Computed values

[HSE06 hybrid DFT] NaLiBe2P2 (sodium lithium beryllium phosphide) (space group P-3m1), V_{Li} (q = 0) center, cell size N_atoms = 54 (remark: doubtful: the k-mesh, or the interpolation on it, may be too coarse): computed widest gap near the Fermi level = 2.231 eV